{"formula": "β-phase Si3N4(0001) with surface group densities of 6.0 nm⁻² (NH2) and 6.0 nm⁻² (NH)", "case": "reaction N-SiHCl2* + NH2 → N-SiHCl(NH2)* + Cl (ligand's substitution by a radical; following N-H* + SiHCl3 → N-SiHCl2* + HCl; the grafted Si is bonded to one NH of the surface), surface cell area 1.50 nm²", "xc": "r²SCAN+rVV10", "R(Si-N) in the transition-state geometry, new bond [Å]": 2.22, "transition-state interatomic distance of the Si–Cl bond broken in the reaction [Å]": 2.09, "lower bound on the magnitude of the imaginary frequency at the transition state [cm-1]": 110}
{"formula": "H/InN(0001), with the reaction site excluded from the H coverage", "case": "reaction SiH2(g) + NH2* → NH(SiH3)* (insertion in a surface bond) at a surface In atom, H on 3 of every 4 surface atoms, including a neighbouring In, 1.30 nm² slab cell", "xc": "r²SCAN+rVV10", "remark": "the surface rearranged as it relaxed", "R(Si-N) in the transition-state geometry, new bond [Å]": 1.82, "R(Si-H) in the transition-state geometry, new bond [Å]": 1.58, "transition-state interatomic distance of the N–H bond broken in the reaction [Å]": 1.47, "lower bound on the magnitude of the imaginary frequency at the transition state [cm-1]": 1526}